## Sc-Pd-Cu-In compound Sc4Pd2CuIn (space group No. 166), (10-10) face, film 5.4 angstroms in thickness
HSE12 results
theoretical band gap: 0.00 eV

## yttrium aluminum nitride (YAlN2) (space group No. 33)
DFT-HSE06 results
theoretical band gap: 3.53 eV